Simulation summary

crystal, case, functional, remark, result
AlCl3 adsorbed on bare Cu(111), "coverage 1.14 per nm², intact", rev-vdW-DF2, -, "min. d(Al–Cu), adsorbate Al to surface Cu 2.50 Å"
adsorbed Al(CH3)2 on the aluminum-terminated (001) surface of θ-phase CuAl2 precovered by 21.9 copper atoms per square nanometer, cell cross-section 1.46 nm^2, rev-vdW-DF2, the surface itself rearranges; the layer rearranges into a lower form than its reference; an adsorbed state may be short-lived; the layer has a lower arrangement that the search missed; the layer is metastable, minimum bond length from adsorbed-species aluminum to surface copper 2.45 Å; minimum bond length from adsorbed-species carbon to surface copper 2.27 Å; longest Al-C bond length in the adsorbate 2.04 Å; longest C-H bond length in the adsorbate 1.12 Å